Simulation summary

V_O with 2 added H near the a-HfO$_2$/a-SiO$_2$ interface, z = 0.8 Å into amorphous SiO$_2$, with z = 0 at interface 1
functional: r²SCAN
remark: one site in one model; shallow levels aren't counted; the passivant doesn't stay bonded at the defect
lowest-formation-energy charge state with the Fermi level at the valence band edge of amorphous HfO$_2$: 4 e
charge state of lowest formation energy at the conduction band minimum of amorphous HfO$_2$: 0.00 e